CH$_{3}$/Ru(0001); rev-vdW-DF2; nearest surface Ru distance from adsorbate C 2.28 Å; C–H bond length in the adsorbate 1.12 Å